{"compound": "Rb2LiAsF6", "space_group": "Fm-3m", "method": "GW (G0W0 from PBE)", "calculated band gap [eV]": 7.35}
{"compound": "CsRbLi2BrCl3", "space_group": "Cm", "method": "HSE06 hybrid DFT", "calculated band gap [eV]": 5.75}